Calculated properties

Task: estimate the AFQMC on cohesion (against r2SCAN) result for tetragonal CsAgC2 [P4/mmm, No. 123].
Answer: cohesive energy correction ΔE_coh from AFQMC -0.01 eV atom⁻¹

Q: What does r2SCAN+rVV10 give for monoclinic La2Mg9Sb8 [C2, No. 5]?
A: The atomic volume is 29.6 A^3/atom.

Q: What does DFT-PBE give for tetragonal KMg4Sb3 [P4/mmm, No. 123]?
A: The calculated band gap is 0.77 eV.

Q: What does DFT-PBE give for Zn2NBr [Pnma]?
A: The atomic volume is 18.7 A^3/atom.

Task: estimate the HSEsol result for BaGa2SnS6 [P1].
Answer: calculated E_g^dir 3.36 eV, calculated band gap including spin-orbit coupling 3.30 eV, density ρ 4.09 g/cm³ and formation energy with respect to competing phases 33 meV atom⁻¹

Q: What does DFT-HSE06 give for tetragonal K2Ba2OTe2 [I4/mmm, No. 139]?
A: The calculated band gap is 3.28 eV.

Measurements on GeP (tetragonal high-pressure phase (distorted NaCl), quenched, I4mm) find a density of 4.9 g/cm³ (X-ray density).
Q: What does r2SCAN+D4 give for trigonal GeP [P3m1, No. 156]?
A: The density ρ is 3.88 g/cm³, the formation energy with respect to competing phases is 116 meV atom⁻¹ and the total DOS at the Fermi energy is 0.18 per eV per atom.

Task: estimate the r2SCAN+U result for NaFe2F7 [C2/c].
Answer: density ρ 3.14 g/cm³ and formation energy with respect to competing phases 37 meV atom⁻¹